Calculated properties

a bilayer of SnSSe (S-Sn-Se from the bottom) on ZrS2 in AbC CbA stacking, sites lettered from the bottom, anions in capitals, strained to a common lattice; r2SCAN+rVV10 (remark: not checked against measurements); relative stacking energy (AbC AcB set to zero): 74.19 meV per unit cell; vertical separation between the closest atomic planes of neighboring layers: 3.658 Å; change in electrostatic potential from the bottom vacuum to the top vacuum: 380.7 mV
ZrSSe stacked AbC BaC on a SnSe2 layer, its Se side down and S side up (Se-Zr-S), atomic planes listed from the bottom, A/B/C for anions, layers strained to share one in-plane unit cell; optB86b-vdW (remark: not checked against measurements; sensitive to the choice of valence shells); relative stacking energy (AbC AcB set to zero): -11.27 meV per unit cell; vertical separation between the closest atomic planes of neighboring layers: 3.014 Å
a bilayer of HfSSe (S-Hf-Se from the bottom) on HfS2 in AbC BaC stacking, sites lettered from the bottom, anions in capitals, strained to a common lattice; r2SCAN+rVV10 (remark: not checked against measurements); relative stacking energy (AbC AcB set to zero): -1.01 meV per unit cell; vertical separation between the closest atomic planes of neighboring layers: 3.091 Å; change in electrostatic potential from the bottom vacuum to the top vacuum: -57.5 mV; interlayer shear frequency ωS in the rigid-layer model: 12.9 1/cm; rigid-layer LBM frequency: 29.5 1/cm; electron transfer between the layers (positive when the upper layer gains electrons): 0.44 ×10¹² cm⁻²
PtSSe monolayer (Se-Pt-S from the bottom) on PtS2, the upper layer displaced by 5/6 of the long diagonal of the cell relative to AbC CbA stacking, site labels read bottom to top with capitals for anions, layers strained to one common lattice, AbC AcB stacking at 1/3; r2SCAN+rVV10 (remark: not checked against measurements); relative stacking energy (AbC AcB set to zero): 68.84 meV per unit cell; vertical separation between the closest atomic planes of neighboring layers: 3.496 Å; change in electrostatic potential from the bottom vacuum to the top vacuum: -644.0 mV